hybrid DFT (HSE06) gives substitutional N on an O site near the amorphous Al2O3/amorphous InGaZn4O7 interface (6.4 Å deep in a-InGaZn4O7, measured from interface 1) (remark: one site in one model; a metastable level; the glass itself may hold the carrier; includes a wider rearrangement of the stack; this method missed its lab check) a (+1/0) charge transition level above the VBM of amorphous InGaZn4O7 of 2.05 eV.